First-principles data

HSE06 hybrid DFT run on tetragonal Ca₂O₄Ta in I4/mmm, #139 finished: atomic volume = 13.5 Å3/atom
MS-B86bl run on tetragonal BiNiPd₆ in P4/mmm, #123, +1% uniaxial strain along [001] finished: magnetization M = 0.21 μB/atom
GGA-PBEsol run on CrTi2HfN4 in Cmmm finished: DOS within ~0.2 eV of EF = 0.396 states/eV per atom, spin polarization near EF = -17.83 %, Hill-averaged shear modulus GH = 186.2 GPa, VRH Young's modulus = 459.8 GPa, largest local magnetic moment (spin contribution) = 1.451 Bohr magnetons, Voigt-Reuss-Hill Poisson ratio ν_VRH = 0.235
mBEEF run on triclinic Al₃GaP₄S₁₂Se₄ in P1, #1, +1% biaxial strain in the (001) plane finished: theoretical min. direct gap = 2.882 eV
r2SCAN meta-GGA run on orthorhombic MnPbSn in Ima2, #46 finished: DOS within ~0.2 eV of EF = 0.674 states/eV per atom, spin polarization near EF = -30.89 %, largest local magnetic moment (spin contribution) = 3.436 Bohr magnetons
r2SCAN meta-GGA run on rhombohedral O₆Sc₂SnZn in R3, #146, on the lattice of ZnIn2SnO6 finished: strong-absorption onset (α = 10 μm⁻¹) = 4.518 eV, reflectance R at λ = 589 nm = 12.91 %, refractive index at 589 nm = 2.122, optical extinction coefficient at a wavelength of 589 nm = 0.000, refractive index at 193 nm = 2.299, optical extinction coefficient at a wavelength of 193 nm = 1.280
PBE+U run on orthorhombic AgCuNiO₂ in Pnma, #62 finished: largest local magnetic moment (spin contribution) = 1.390 Bohr magnetons
SG4 run on Cr3Si-type AlMo₃, +2% uniaxial strain along [111] finished: DOS within ~0.2 eV of EF = 0.450 states/eV per atom, E(ε) − E(0) = 5.123 meV per atom, uniaxial tensile stress (negative in compression) = 5.620 GPa